Calculated properties

| Crystal | Symmetry | Case | Functional | Surface formation energy [J m-2] |
|---|---|---|---|---|
| indium selenide In₃Se₂ | Fdd2 | (010) facet, terminated by In over Se | r2SCAN+rVV10 | 0.4 |
| SrSe₂F₁₀ | C2/c | (401̄) facet, terminated by half a layer of F over SeF, F, F, half a layer of F, Sr, 2 F, F, F, SeF, SeF, F, F, 2 F and Sr | r2SCAN+rVV10 | 0.2 |